Crystal, System, Functional, Remark, Result
the reaction Al(C2H5)2(acac)* → Al(C2H5)2* + acac* on Al-terminated RuAl(100), acac: acetylacetonate, harmonic transition-state theory on RPBE//rev-vdW-DF2, "only an estimate, as no saddle converged", "log₁₀ of the forward rate constant kf (s⁻¹) at 200 °C -1.9; log₁₀ of the forward rate constant kf (s⁻¹) at 300 °C 0.9; log₁₀ of the forward rate constant kf (s⁻¹) at 400 °C 2.9; log10 of the reverse rate coefficient in s⁻¹ per surface site at 300 °C, for unit coverages of the reacting species 10.4; log10 of the reactive sticking coefficient at 300 °C -13.4"
elementary step CH3NC(CH3)NCH2* + * → CH3NC(CH3)NCH* + H* on Ru(10-15), -, harmonic transition-state theory on rev-vdW-DF2, this method missed its lab check on barriers, "log₁₀ of the forward rate constant kf (s⁻¹) at 200 °C 6.1; log₁₀ of the forward rate constant kf (s⁻¹) at 300 °C 7.2; log₁₀ of the forward rate constant kf (s⁻¹) at 400 °C 8.0; log10 of the reverse rate coefficient in s⁻¹ per surface site at 300 °C, for unit coverages of the reacting species 6.1; log10 of the reactive sticking coefficient at 300 °C 0.0"
CO2* → CO* + O* on Rh(111) with 6.0 × 10¹⁴ O atoms/cm² present beforehand, 1.01 nm² surface supercell, harmonic transition-state theory on optB88-vdW//rev-vdW-DF2, "the same calculation in rev-vdW-DF2 missed its lab check on clean surfaces' barriers; the barrier may be too high, as the path starts above the reactants' lowest state", "log₁₀ of the forward rate constant kf (s⁻¹) at 200 °C -3.0; log₁₀ of the forward rate constant kf (s⁻¹) at 300 °C -0.5; log₁₀ of the forward rate constant kf (s⁻¹) at 400 °C 1.2; log10 of the reverse rate coefficient in s⁻¹ per surface site at 300 °C, for unit coverages of the reacting species 0.6; log10 γ (reaction probability per gas-phase collision with the surface, no blocking by the layer, 300 °C) -12.0"
reaction Sc(Cp)* → Sc(cyclo[CCHCHCHCH])* + H* on Al/Sc-terminated Al3Sc(111), -, harmonic transition-state theory on optB88-vdW//rev-vdW-DF2, the same calculation in rev-vdW-DF2 missed its lab check on barriers, "log₁₀ of the forward rate constant kf (s⁻¹) at 200 °C 1.8; log₁₀ of the forward rate constant kf (s⁻¹) at 300 °C 3.7; log₁₀ of the forward rate constant kf (s⁻¹) at 400 °C 5.1; log10 of the reverse rate coefficient in s⁻¹ per surface site at 300 °C, for unit coverages of the reacting species 4.7"
formation of W(N(CH3)2)* and N(CH3)2* from W(N(CH3)2)2* on the W(110) slab, -, harmonic transition-state theory on r2SCAN+rVV10//rev-vdW-DF2, the same calculation in rev-vdW-DF2 missed its lab check on barriers, "log₁₀ of the forward rate constant kf (s⁻¹) at 200 °C -0.8; log₁₀ of the forward rate constant kf (s⁻¹) at 300 °C 1.7; log₁₀ of the forward rate constant kf (s⁻¹) at 400 °C 3.4; log10 of the reverse rate coefficient in s⁻¹ per surface site at 300 °C, for unit coverages of the reacting species 8.9"
dissociation of Ir(CH3C(CH2)CH3)F5* into IrF5* and CH3C(CH2)CH3* on Al/Ir-terminated IrAl(110), -, harmonic transition-state theory on optB88-vdW//rev-vdW-DF2, "the same calculation in rev-vdW-DF2 missed its lab check on barriers; the path may rise further; only an estimate, as no saddle converged", "log₁₀ of the forward rate constant kf (s⁻¹) at 200 °C 9.8; log₁₀ of the forward rate constant kf (s⁻¹) at 300 °C 10.3; log₁₀ of the forward rate constant kf (s⁻¹) at 400 °C 10.6; log10 of the reverse rate coefficient in s⁻¹ per surface site at 300 °C, for unit coverages of the reacting species 3.7"
CH3CH(CH3)O ligand loss from Al(CH3CH(CH3)O)Cl2* to give AlCl2* and CH3CH(CH3)O* on aluminum-terminated γ-TiAl(110), -, harmonic transition-state theory on r2SCAN+rVV10//rev-vdW-DF2, the same calculation in rev-vdW-DF2 missed its lab check on barriers; the slab's lower magnetic state isn't used, "log₁₀ of the forward rate constant kf (s⁻¹) at 200 °C 3.0; log₁₀ of the forward rate constant kf (s⁻¹) at 300 °C 4.8; log₁₀ of the forward rate constant kf (s⁻¹) at 400 °C 6.0; log10 of the reverse rate coefficient in s⁻¹ per surface site at 300 °C, for unit coverages of the reacting species 8.3; log10 of the reactive sticking coefficient at 300 °C 0.0"
Al(CH2CHCH2)(C2H5)2(ads) → Al(CH2CHCH2)(C2H5)(ads) + C2H5(ads) on mixed-terminated (Al/Ni) NiAl(110), -, harmonic transition-state theory on RPBE//rev-vdW-DF2, "the reactant is unbound in this method, so this means little", log₁₀ of the forward rate constant kf (s⁻¹) at 200 °C 7.6; log₁₀ of the forward rate constant kf (s⁻¹) at 300 °C 8.4; log₁₀ of the forward rate constant kf (s⁻¹) at 400 °C 8.9
scission of surface-bound SiHOH into surface-bound OH and SiH on Mo(111), -, harmonic transition-state theory on r2SCAN+rVV10//rev-vdW-DF2, the same calculation in rev-vdW-DF2 missed its lab check on barriers, "log₁₀ of the forward rate constant kf (s⁻¹) at 200 °C 8.7; log₁₀ of the forward rate constant kf (s⁻¹) at 300 °C 9.5; log₁₀ of the forward rate constant kf (s⁻¹) at 400 °C 10.1; log10 of the reverse rate coefficient in s⁻¹ per surface site at 300 °C, for unit coverages of the reacting species 6.1"
"I atom transfer from adsorbed MoOI to the Si-terminated (112) surface of tetragonal MoSi2, leaving MoO*", -, harmonic transition-state theory on r2SCAN+rVV10//rev-vdW-DF2, the same calculation in rev-vdW-DF2 missed its lab check on barriers, "log₁₀ of the forward rate constant kf (s⁻¹) at 200 °C 6.6; log₁₀ of the forward rate constant kf (s⁻¹) at 300 °C 7.6; log₁₀ of the forward rate constant kf (s⁻¹) at 400 °C 8.3; log10 of the reverse rate coefficient in s⁻¹ per surface site at 300 °C, for unit coverages of the reacting species 10.2"
"CH3OH_ads → CH3_ads + OH_ads on Mo2N(001) (β phase, Mo/N surface termination)", -, harmonic transition-state theory on r2SCAN+rVV10//rev-vdW-DF2, the same calculation in rev-vdW-DF2 missed its lab check on barriers; may include the slab's own magnetism, "log₁₀ of the forward rate constant kf (s⁻¹) at 200 °C 1.3; log₁₀ of the forward rate constant kf (s⁻¹) at 300 °C 3.4; log₁₀ of the forward rate constant kf (s⁻¹) at 400 °C 4.8; log10 of the reverse rate coefficient in s⁻¹ per surface site at 300 °C, for unit coverages of the reacting species -7.0; log10 of the reactive sticking coefficient at 300 °C -3.7"
CH3C(CH2)NH(ads) → CH3C(CH2)N(ads) + H(ads) on Si-terminated NiSi2(111), -, harmonic transition-state theory on rev-vdW-DF2, this method missed its lab check on barriers, "log₁₀ of the forward rate constant kf (s⁻¹) at 200 °C 1.3; log₁₀ of the forward rate constant kf (s⁻¹) at 300 °C 3.3; log₁₀ of the forward rate constant kf (s⁻¹) at 400 °C 4.7; log10 of the reverse rate coefficient in s⁻¹ per surface site at 300 °C, for unit coverages of the reacting species 4.0"
scission of surface-bound CHCHCCO into surface-bound CHCHC and CO on Ir(111), -, harmonic transition-state theory on rev-vdW-DF2, this method missed its lab check on barriers, "log₁₀ of the forward rate constant kf (s⁻¹) at 200 °C 9.9; log₁₀ of the forward rate constant kf (s⁻¹) at 300 °C 10.5; log₁₀ of the forward rate constant kf (s⁻¹) at 400 °C 11.0; log10 of the reverse rate coefficient in s⁻¹ per surface site at 300 °C, for unit coverages of the reacting species 2.0"
bond scission in adsorbed SiBrI yielding SiBr* + I* on the Si/Ti-terminated (131) plane of the C54 polymorph of TiSi2 (Miller indices for a < b < c), -, harmonic transition-state theory on optB88-vdW//rev-vdW-DF2, "the same calculation in rev-vdW-DF2 missed its lab check on barriers; a bond is so stretched that an adsorbate may be little more than its pieces; a lower path, on which other bonds change too, may exist; the barrier may be far too high, as the path may not begin at the reactant's lowest pose; the path may not begin at the reactant's pose", log₁₀ of the forward rate constant kf (s⁻¹) at 200 °C 2.0; log₁₀ of the forward rate constant kf (s⁻¹) at 300 °C 4.0; log₁₀ of the forward rate constant kf (s⁻¹) at 400 °C 5.3
dissociation of CCCC* into CCC* and C* on Ni-terminated δ-Ni2Si(100) (lattice parameters b < a < c), -, harmonic transition-state theory on RPBE//rev-vdW-DF2, -, "log₁₀ of the forward rate constant kf (s⁻¹) at 200 °C -8.5; log₁₀ of the forward rate constant kf (s⁻¹) at 300 °C -4.8; log₁₀ of the forward rate constant kf (s⁻¹) at 400 °C -2.2; log10 of the reverse rate coefficient in s⁻¹ per surface site at 300 °C, for unit coverages of the reacting species 3.4"
the reaction SiH3CH3* → SiH2CH3* + H* on Si-terminated TiSi(210) (axes b < c < a), -, harmonic transition-state theory on r2SCAN+rVV10//rev-vdW-DF2, the same calculation in rev-vdW-DF2 missed its lab check on barriers, "log₁₀ of the forward rate constant kf (s⁻¹) at 200 °C 10.6; log₁₀ of the forward rate constant kf (s⁻¹) at 300 °C 11.1; log₁₀ of the forward rate constant kf (s⁻¹) at 400 °C 11.4; log10 of the reverse rate coefficient in s⁻¹ per surface site at 300 °C, for unit coverages of the reacting species 9.3; log10 of the reactive sticking coefficient at 300 °C 0.0"
reaction Mo(CH3C(CH2)(CH3)N)((CH3)3CN)(N(CH3)2)2* → Mo((CH3)3CN)(N(CH3)2)2* + CH3C(CH2)(CH3)N* on Si-terminated Mo3Si(110), -, harmonic transition-state theory on RPBE//rev-vdW-DF2, -, "log₁₀ of the forward rate constant kf (s⁻¹) at 200 °C -0.7; log₁₀ of the forward rate constant kf (s⁻¹) at 300 °C 1.7; log₁₀ of the forward rate constant kf (s⁻¹) at 400 °C 3.5; log10 of the reverse rate coefficient in s⁻¹ per surface site at 300 °C, for unit coverages of the reacting species -7.3"
"CH2CCH2(ads) → CH2CCH(ads) + H(ads) on Si-terminated RhSi(011) (MnP type, axes b < a < c)", -, harmonic transition-state theory on rev-vdW-DF2, this method missed its lab check on barriers, "log₁₀ of the forward rate constant kf (s⁻¹) at 200 °C 3.2; log₁₀ of the forward rate constant kf (s⁻¹) at 300 °C 5.0; log₁₀ of the forward rate constant kf (s⁻¹) at 400 °C 6.2; log10 of the reverse rate coefficient in s⁻¹ per surface site at 300 °C, for unit coverages of the reacting species 7.5; log10 of the reactive sticking coefficient at 300 °C 0.0"
bond-breaking step that turns adsorbed CH3C(CH2)NCCHN into adsorbed CH3C(CH)NCCHN plus hydrogen adatom on Al/Co-terminated CoAl(110), -, harmonic transition-state theory on optB88-vdW//rev-vdW-DF2, the same calculation in rev-vdW-DF2 missed its lab check on barriers, "log₁₀ of the forward rate constant kf (s⁻¹) at 200 °C 11.3; log₁₀ of the forward rate constant kf (s⁻¹) at 300 °C 11.7; log₁₀ of the forward rate constant kf (s⁻¹) at 400 °C 12.0; log10 of the reverse rate coefficient in s⁻¹ per surface site at 300 °C, for unit coverages of the reacting species 7.6"
the reaction CH3CO* → CH2CO* + H* on Si-terminated CoSi2(111), -, harmonic transition-state theory on optB88-vdW//rev-vdW-DF2, the same calculation in rev-vdW-DF2 missed its lab check on barriers, "log₁₀ of the forward rate constant kf (s⁻¹) at 200 °C 0.5; log₁₀ of the forward rate constant kf (s⁻¹) at 300 °C 2.6; log₁₀ of the forward rate constant kf (s⁻¹) at 400 °C 4.1; log10 of the reverse rate coefficient in s⁻¹ per surface site at 300 °C, for unit coverages of the reacting species 4.2"
surface step NH* + O* → OH* + N* over Si-terminated TaSi2(10-12), -, harmonic transition-state theory on r2SCAN+rVV10//rev-vdW-DF2, the same calculation in rev-vdW-DF2 missed its lab check on barriers; the surface itself rearranges, "log10(kf/s⁻¹) at 200 °C, per site at unit coverages 1.0; log10(kf/s⁻¹) at 300 °C, per site at unit coverages 3.1; log10(kf/s⁻¹) at 400 °C, per site at unit coverages 4.6; log10 of the reverse rate coefficient in s⁻¹ per surface site at 300 °C, for unit coverages of the reacting species 10.9"
PH2(ads) → PH(ads) + H(ads) on Si-terminated IrSi(011) (axes b < a < c), -, harmonic transition-state theory on rev-vdW-DF2, this method missed its lab check on barriers, "log₁₀ of the forward rate constant kf (s⁻¹) at 200 °C 7.9; log₁₀ of the forward rate constant kf (s⁻¹) at 300 °C 8.8; log₁₀ of the forward rate constant kf (s⁻¹) at 400 °C 9.5; log10 of the reverse rate coefficient in s⁻¹ per surface site at 300 °C, for unit coverages of the reacting species 7.1"
the reaction Al(CH3)3Cl* + TiCpCl2* → Ti(CH3)CpCl2* + Al(CH3)2Cl* on Al-terminated Al3Ti(110), -, harmonic transition-state theory on rev-vdW-DF2, "this method missed its lab check on barriers; only an estimate, as no saddle converged", "log10(kf/s⁻¹) at 200 °C, per site at unit coverages -2.1; log10(kf/s⁻¹) at 300 °C, per site at unit coverages 0.8; log10(kf/s⁻¹) at 400 °C, per site at unit coverages 2.8"
the reaction C2H5* → CH3CH* + H* on Al-terminated θ-CuAl2(001), -, harmonic transition-state theory on optB88-vdW//rev-vdW-DF2, the same calculation in rev-vdW-DF2 missed its lab check on barriers, "log₁₀ of the forward rate constant kf (s⁻¹) at 200 °C -2.0; log₁₀ of the forward rate constant kf (s⁻¹) at 300 °C 0.5; log₁₀ of the forward rate constant kf (s⁻¹) at 400 °C 2.4; log10 of the reverse rate coefficient in s⁻¹ per surface site at 300 °C, for unit coverages of the reacting species 0.4"